Relaxed structures from a DFT study of these cases:
- bulk polar (Pca21) HfO2; stress-free
- bulk tetragonal WSi2; stress-free
- a shorted capacitor of polar (Pca21) HfO2 (001) between Si-ended WSi2(001) electrodes; 8 cation planes thick, tetragonal WSi2 strained to fit the film, abrupt single-domain model

They can include metastable forms, forms that only their symmetry keeps from distorting, and reference structures, such as a clean host or a free molecule. Many lattices were held, and may come from another functional. Learned potentials proposed many of the starting structures, and made any amorphous part.

A periodic stack of film and electrode (32 Hf, 64 O, 30 Si and 15 W atoms), relaxed in r2SCAN+rVV10 with its third lattice vector free:
141
Lattice="5.2214 5.0118 0 -5.2214 5.0118 0 0.827 -1.9325 32.9511" pbc="T T T"
Hf 2.382 2.68 0.05
Hf -0.259 5.118 0.066
Hf -2.821 2.823 0.163
O 0.635 1.741 0.663
O -1.929 6.052 0.705
O 3.299 6.128 0.736
O 0.683 6.754 0.75
O 1.291 4.134 1.106
O -1.261 8.705 1.226
O -3.918 4.182 1.301
O -1.336 3.739 1.351
Hf 0.093 2.722 2.529
Hf 2.721 5.098 2.501
Hf -2.504 5.073 2.619
Hf 0.108 7.772 2.565
O -0.75 1.031 3.21
O 1.869 1.81 3.163
O -0.751 6.06 3.214
O 1.883 6.81 3.195
O 1.159 4.14 3.716
O -1.433 3.692 3.821
O 3.771 3.719 3.764
O -4.048 4.131 3.811
Hf 2.37 2.755 5.048
Hf -2.85 2.748 5.089
Hf -0.234 5.07 5.065
Hf 4.969 5.076 5.08
O 0.602 1.799 5.678
O -2.017 6.028 5.674
O 3.212 6.033 5.708
O 0.6 6.805 5.695
O -1.308 3.702 6.317
O 3.906 3.684 6.297
O -3.925 4.132 6.316
O 1.306 4.129 6.28
Hf 0.106 2.748 7.578
Hf -2.502 5.071 7.582
Hf 2.714 5.07 7.584
Hf 0.108 7.761 7.584
O -0.725 1.004 8.181
O 1.88 1.798 8.189
O -0.734 6.026 8.193
O 1.883 6.811 8.191
O -1.43 3.69 8.824
O 3.788 3.688 8.818
O -4.037 4.128 8.826
O 1.173 4.133 8.809
Hf -0.237 0.051 10.085
Hf 2.36 2.739 10.084
Hf -2.85 2.759 10.099
Hf -0.253 5.079 10.095
O 0.565 1.811 10.667
O -2.032 6.014 10.682
O 3.199 6.006 10.674
O 0.593 6.829 10.677
O -1.333 3.694 11.34
O 3.91 3.679 11.332
O 1.279 4.129 11.319
O -3.923 4.148 11.352
Hf 0.092 2.747 12.579
Hf 2.717 5.046 12.555
Hf -2.487 5.098 12.638
Hf 0.134 7.757 12.593
O 1.89 1.87 13.091
O -0.653 5.973 13.084
O 1.96 6.835 13.12
O -0.724 0.97 13.181
O 3.788 3.666 13.844
O -1.375 3.665 13.86
O -4.009 4.136 13.867
O 1.194 4.152 13.854
Hf -2.8 2.684 15.039
Hf -0.285 0.013 15.061
Hf 2.299 2.76 15.064
Hf -0.248 5.105 15.101
O -2.174 5.883 15.223
O 0.57 6.922 15.409
O 0.473 1.83 15.528
O 3.168 5.936 15.747
O -1.438 3.595 16.419
O 3.893 3.607 16.357
O -3.998 4.084 16.448
O 1.231 4.186 16.357
Hf -2.576 5.307 17.238
O -0.619 5.781 17.285
O 2.036 2.148 17.498
Hf 0.081 2.753 17.485
Hf 0.125 7.577 17.465
Hf 2.754 4.791 17.651
O -0.536 0.809 18.07
O 1.961 6.72 18.106
Si 3.95 3.027 19.726
Si -0.302 0.764 19.773
Si 0.869 4.07 19.752
Si -2.227 4.783 19.794
Si 1.983 6.938 19.803
W 1.909 1.883 21.089
W -1.188 2.883 21.061
W -4.382 3.89 21.061
W 2.93 4.916 21.08
W -0.183 5.956 21.119
Si 3.964 2.914 22.332
Si 0.858 3.905 22.321
Si -2.259 4.911 22.319
Si -0.177 0.896 22.351
Si 1.917 6.916 22.369
Si 0.861 -1.108 23.637
Si 1.907 1.899 23.627
Si -1.221 2.911 23.638
Si -0.181 5.905 23.641
Si 2.942 4.914 23.655
W -0.18 0.903 24.935
W 3.961 2.897 24.942
W 0.879 3.911 24.943
W -2.263 4.897 24.974
W 1.918 6.93 24.98
Si 0.738 -1.083 26.153
Si -1.112 2.895 26.227
Si -0.181 5.906 26.241
Si 1.891 1.897 26.257
Si 2.974 4.9 26.265
Si -2.212 4.99 27.524
Si 1.869 6.81 27.494
Si -0.161 0.888 27.609
Si 4.026 2.885 27.594
Si 0.949 3.897 27.602
O -3.008 3.473 28.095
W 1.919 1.855 28.837
W -0.18 5.867 28.775
W -1.073 2.973 28.854
W 2.944 4.947 28.861
W 0.525 -1.019 29.258
Si -0.189 1.134 30.246
Si 3.868 2.694 30.227
Si 1.845 6.925 30.154
Si 0.969 3.86 30.317
Si -2.55 4.91 30.45
O 4.079 2.284 31.845
O 1.854 6.838 31.819
O -0.432 1.537 31.869
Hf 5.785 3.13 32.912
